Calculated properties

AlB2-type TiB2 (P6/mmm)
functional: r2SCAN
number of electrons in occupied 3d states per Ti atom: 2.9
DOS-weighted average of E − EF over occupied Ti 3d states: -3.29 eV
number of electrons in occupied 2p states per B atom: 2.6
DOS-weighted average of E − EF over occupied B 2p states: -5.29 eV

Tl2Pb2US6 (C2/m)
functional: r2SCAN+rVV10
number of electrons in occupied 6d states per U atom: 2.9
number of electrons in occupied 5f states per U atom: 2.8
occupied U 5f band centre relative to the VBM: -0.95 eV
number of electrons in occupied 3p states per S atom: 4.4
occupied S 3p band centre relative to the VBM: -1.72 eV

C10H7F3N2O2 (P2_1)
functional: r2SCAN+rVV10
number of electrons in occupied 2p states per C atom: 2.7
occupied C 2p band centre relative to the VBM: -4.65 eV
number of electrons in occupied 1s states per H atom: 0.7
occupied H 1s band centre relative to the VBM: -5.27 eV
number of electrons in occupied 2p states per O atom: 4.4
occupied O 2p band centre relative to the VBM: -3.58 eV

intermetallic Ca3Ir2Zn9 (Immm)
functional: r2SCAN
number of electrons in occupied 5d states per Ir atom: 8.6
DOS-weighted average of E − EF over occupied Ir 5d states: -2.39 eV
number of electrons in occupied 3d states per Zn atom: 10
DOS-weighted average of E − EF over occupied Zn 3d states: -7.44 eV

LaY2Mg3Ir2Pd (Amm2)
functional: r2SCAN
number of electrons in occupied 5d states per La atom: 2.5
DOS-weighted average of E − EF over occupied La 5d states: -2.51 eV
number of electrons in occupied 4f states per La atom: 0.2
DOS-weighted average of E − EF over occupied La 4f states: -1.84 eV
number of electrons in occupied 4d states per Y atom: 2.1
DOS-weighted average of E − EF over occupied Y 4d states: -2.41 eV

Y6As3P2S (C2/m)
functional: r2SCAN
number of electrons in occupied 4d states per Y atom: 2.0
number of electrons in occupied 4s states per As atom: 1.5
DOS-weighted average of E − EF over occupied As 4s states: -10.97 eV
number of electrons in occupied 4p states per As atom: 4.0
DOS-weighted average of E − EF over occupied As 4p states: -2.83 eV
number of electrons in occupied 3p states per P atom: 4.0

Bi3SeBr7 (P3m1)
functional: r2SCAN+rVV10
number of electrons in occupied 6s states per Bi atom: 2.0
occupied Bi 6s band centre relative to the VBM: -9.48 eV
number of electrons in occupied 6p states per Bi atom: 2.1
number of electrons in occupied 4p states per Se atom: 4.4
occupied Se 4p band centre relative to the VBM: -1.41 eV
number of electrons in occupied 4p states per Br atom: 5.3

NaTl2InF6 (Fm-3m)
functional: r2SCAN
number of electrons in occupied 6s states per Tl atom: 1.8
occupied Tl 6s band centre relative to the VBM: -1.66 eV
number of electrons in occupied 6p states per Tl atom: 0.4
occupied Tl 6p band centre relative to the VBM: -2.40 eV
number of electrons in occupied 5s states per In atom: 0.4
occupied In 5s band centre relative to the VBM: -4.70 eV

intermetallic Pd3AgAu2 (Cmmm)
functional: r2SCAN
number of electrons in occupied 4d states per Pd atom: 9.4
DOS-weighted average of E − EF over occupied Pd 4d states: -2.00 eV
number of electrons in occupied 4d states per Ag atom: 9.8
DOS-weighted average of E − EF over occupied Ag 4d states: -4.22 eV
number of electrons in occupied 5d states per Au atom: 9.7
DOS-weighted average of E − EF over occupied Au 5d states: -4.02 eV

Cu6Au3Ge (copper gold germanide) (P2_1/m)
functional: r2SCAN
number of electrons in occupied 4p states per Ge atom: 3.1
DOS-weighted average of E − EF over occupied Ge 4p states: -4.52 eV

LiZnAsO4 (R3)
functional: r2SCAN
number of electrons in occupied 3d states per Zn atom: 9.9
occupied Zn 3d band centre relative to the VBM: -3.72 eV
number of electrons in occupied 4s states per As atom: 0.5
occupied As 4s band centre relative to the VBM: -8.36 eV
number of electrons in occupied 4p states per As atom: 1.2
occupied As 4p band centre relative to the VBM: -4.55 eV

FrNaCdS2 (francium sodium cadmium sulfide) (I-4m2)
functional: r2SCAN+rVV10
number of electrons in occupied 4d states per Cd atom: 10
occupied Cd 4d band centre relative to the VBM: -7.60 eV
number of electrons in occupied 3p states per S atom: 5.3
occupied S 3p band centre relative to the VBM: -1.14 eV

CaIn2HfO6 (calcium indium hafnium oxide) (R3)
functional: r2SCAN
number of electrons in occupied 2p states per O atom: 5.0
occupied O 2p band centre relative to the VBM: -1.59 eV

PbKPO4 (Pnma)
functional: r2SCAN
number of electrons in occupied 3p states per K atom: 6.0
occupied K 3p band centre relative to the VBM: -11.58 eV
number of electrons in occupied 6s states per Pb atom: 1.9
occupied Pb 6s band centre relative to the VBM: -4.94 eV
number of electrons in occupied 6p states per Pb atom: 0.9
occupied Pb 6p band centre relative to the VBM: -3.25 eV

intermetallic U3Ru4Al12 (P6_3/mmc)
functional: r2SCAN
number of electrons in occupied 6d states per U atom: 3.1
DOS-weighted average of E − EF over occupied U 6d states: -2.61 eV
number of electrons in occupied 5f states per U atom: 2.8
DOS-weighted average of E − EF over occupied U 5f states: -0.72 eV
number of electrons in occupied 4d states per Ru atom: 7.6
DOS-weighted average of E − EF over occupied Ru 4d states: -2.48 eV

Rb3MoF7 (rubidium molybdenum fluoride) (Cm)
functional: r2SCAN+U
number of electrons in occupied 4p states per Rb atom: 6.0
occupied Rb 4p band centre relative to the VBM: -9.38 eV
number of electrons in occupied 4d states per Mo atom: 3.4
occupied Mo 4d band centre relative to the VBM: -3.56 eV
number of electrons in occupied 2p states per F atom: 5.7
occupied F 2p band centre relative to the VBM: -3.67 eV

intermetallic La2Rh4AuSn3 (P-4m2)
functional: r2SCAN
number of electrons in occupied 5d states per La atom: 2.0
DOS-weighted average of E − EF over occupied La 5d states: -2.48 eV
number of electrons in occupied 4f states per La atom: 0.2
DOS-weighted average of E − EF over occupied La 4f states: -1.68 eV
number of electrons in occupied 4d states per Rh atom: 8.5
DOS-weighted average of E − EF over occupied Rh 4d states: -2.27 eV

Au2K4SbP (Amm2)
functional: r2SCAN+rVV10
number of electrons in occupied 5p states per Sb atom: 4.4
occupied Sb 5p band centre relative to the VBM: -1.46 eV
number of electrons in occupied 3p states per P atom: 4.4
occupied P 3p band centre relative to the VBM: -1.75 eV

NiAs2O6 (P-31m)
functional: r2SCAN+U
number of electrons in occupied 3d states per Ni atom: 8.2
occupied Ni 3d band centre relative to the VBM: -2.39 eV
number of electrons in occupied 4s states per As atom: 0.7
occupied As 4s band centre relative to the VBM: -9.81 eV
number of electrons in occupied 4p states per As atom: 1.2
occupied As 4p band centre relative to the VBM: -5.71 eV

C4H4N4O8 (P-1)
functional: r2SCAN+rVV10
number of electrons in occupied 2p states per C atom: 2.7
occupied C 2p band centre relative to the VBM: -4.35 eV
number of electrons in occupied 1s states per H atom: 0.7
occupied H 1s band centre relative to the VBM: -5.18 eV
number of electrons in occupied 2p states per O atom: 4.3
occupied O 2p band centre relative to the VBM: -2.60 eV

Sc6CP3 (P2_1/c)
functional: r2SCAN
number of electrons in occupied 3d states per Sc atom: 1.9
DOS-weighted average of E − EF over occupied Sc 3d states: -2.23 eV
number of electrons in occupied 2p states per C atom: 3.5
DOS-weighted average of E − EF over occupied C 2p states: -2.62 eV
number of electrons in occupied 3p states per P atom: 4.1
DOS-weighted average of E − EF over occupied P 3p states: -3.49 eV

intermetallic ZrTaRu2 (Fm-3m)
functional: r2SCAN
number of electrons in occupied 4d states per Zr atom: 2.9
DOS-weighted average of E − EF over occupied Zr 4d states: -3.57 eV
number of electrons in occupied 5d states per Ta atom: 3.7
DOS-weighted average of E − EF over occupied Ta 5d states: -3.54 eV
number of electrons in occupied 4d states per Ru atom: 7.3
DOS-weighted average of E − EF over occupied Ru 4d states: -3.47 eV

C16H10CrO6S (P2_1/m)
functional: r2SCAN+rVV10
number of electrons in occupied 2p states per O atom: 4.3
occupied O 2p band centre relative to the VBM: -6.20 eV
number of electrons in occupied 3p states per S atom: 3.8
occupied S 3p band centre relative to the VBM: -3.24 eV

intermetallic La6Cu2Zn (Immm)
functional: r2SCAN
number of electrons in occupied 3d states per Zn atom: 9.9
DOS-weighted average of E − EF over occupied Zn 3d states: -7.05 eV

TiPd4Sn (C2/m)
functional: r2SCAN
number of electrons in occupied 5p states per Sn atom: 2.8
DOS-weighted average of E − EF over occupied Sn 5p states: -3.85 eV

C7H6ClFO3S (P2_1/c)
functional: r2SCAN+rVV10
number of electrons in occupied 3p states per S atom: 1.4
occupied S 3p band centre relative to the VBM: -6.85 eV
number of electrons in occupied 3p states per Cl atom: 5.0
occupied Cl 3p band centre relative to the VBM: -2.83 eV
number of electrons in occupied 2p states per F atom: 5.3
occupied F 2p band centre relative to the VBM: -5.54 eV

Y3ScSb2 (Immm)
functional: r2SCAN+rVV10
number of electrons in occupied 4d states per Y atom: 2.2
DOS-weighted average of E − EF over occupied Y 4d states: -1.88 eV
number of electrons in occupied 3d states per Sc atom: 1.9
DOS-weighted average of E − EF over occupied Sc 3d states: -1.26 eV
number of electrons in occupied 5s states per Sb atom: 1.5
DOS-weighted average of E − EF over occupied Sb 5s states: -9.98 eV

Sr2In3PaSe6 (C2/m)
functional: r2SCAN+rVV10
number of electrons in occupied 4p states per Se atom: 4.7
occupied Se 4p band centre relative to the VBM: -2.42 eV

intermetallic YPd6Sn4 (P-6m2)
functional: r2SCAN
number of electrons in occupied 5p states per Sn atom: 2.7
DOS-weighted average of E − EF over occupied Sn 5p states: -3.63 eV

intermetallic YPdGa3 (Pnma)
functional: r2SCAN
number of electrons in occupied 4d states per Y atom: 2.1
DOS-weighted average of E − EF over occupied Y 4d states: -2.31 eV
number of electrons in occupied 4d states per Pd atom: 9.2
DOS-weighted average of E − EF over occupied Pd 4d states: -3.98 eV
number of electrons in occupied 4s states per Ga atom: 1.1
DOS-weighted average of E − EF over occupied Ga 4s states: -6.51 eV

intermetallic ZrRu4Ga3 (R-3m)
functional: r2SCAN
number of electrons in occupied 4d states per Zr atom: 2.9
DOS-weighted average of E − EF over occupied Zr 4d states: -2.83 eV
number of electrons in occupied 4d states per Ru atom: 7.4
DOS-weighted average of E − EF over occupied Ru 4d states: -2.10 eV
number of electrons in occupied 4s states per Ga atom: 1.0
DOS-weighted average of E − EF over occupied Ga 4s states: -7.24 eV

Cs3Na2AgF9 (cesium sodium silver fluoride) (P-3m1)
functional: r2SCAN
number of electrons in occupied 5p states per Cs atom: 5.9
DOS-weighted average of E − EF over occupied Cs 5p states: -4.93 eV
number of electrons in occupied 4d states per Ag atom: 8.7
DOS-weighted average of E − EF over occupied Ag 4d states: -4.92 eV
number of electrons in occupied 2p states per F atom: 5.7
DOS-weighted average of E − EF over occupied F 2p states: -1.92 eV